Calculated properties

| crystal | symmetry | measured | method | remark | theoretical energy gap [eV] |
|---|---|---|---|---|---|
| Al2 Ge1 N4 Zn1 | Pmn21 | - | G0W0 with spin-orbit coupling | - | 4.9 |
| Li1 O3 Rb1 Zn2 | P42/mnm | - | HSE06 | - | 3.6 |
| CuAu-I ordered InGaAs2 | - | Ga0.5In0.5As (alloy): band gap = 0.8 eV (polycrystal, 100 K, direct, n = 5e16 to 2.5e18 cm-3, photoconductivity) | G0W0 with spin-orbit coupling | - | 0.5 |
| Bi8 S3 | R-3m | - | rev-vdW-DF2 | - | 0.0 |
| Hg1 Te3 Zn2 | Cc | - | r2SCAN+rVV10 | - | 1.0 |
| As4 Ge1 Mg2 Si1 | I-4 | - | HSE06 | - | 1.8 |
| K2Ba2O3 | R-3m | - | DD-r2SCANH with spin-orbit coupling | - | 4.8 |
| Cd1 Mg3 S4 | R-3m | - | HSEsol | - | 2.8 |
| orthorhombic calcium metagermanate perovskite | - | - | DD-r2SCANH with spin-orbit coupling | - | 5.0 |
| LiInSi2O6 | C2/c | - | r2SCAN | - | 4.6 |
| Al1 Ge1 Te1 | R-3m | - | HSE06 | - | 1.3 |
| Bi1 Hf1 Ni1 | F-43m | - | r2SCAN | - | 0.0 |
| molybdenite (moly disulfide) | P63/mmc | - | TASK | - | 1.1 |
| Al3 Nb1 O14 Si2 Sr3 | P321 | - | r2SCAN0 | - | 6.9 |
| B4 Os4 Th1 | P42/n | - | HSE06 | - | 0.0 |
| Ag2InAlSe2S2 | C2 | - | r2SCAN | - | 1.4 |
| Ag3 Al1 | R3 | - | r2SCAN | - | 0.0 |
| PrBO3 (praseodymium orthoborate) | Pnma | - | r2SCAN+rVV10 | 4f levels left out | 5.2 |
| smithsonite (zinc(II) carbonate) | - | - | HSE06 | - | 5.9 |
| Ca1 Mn1 Si1 | P4/nmm | - | HSE06 | - | 0.4 |
| HoAsO4 | I41/amd | - | HSE06 | 4f levels left out | 6.1 |
| Y2IrZn | P21/m | - | r2SCAN | - | 0.0 |
| AgAlTeS | Cc | - | G0W0 with spin-orbit coupling | - | 2.7 |
| Nb4Ni5Sn5 | I-4 | - | r2SCAN | - | 0.7 |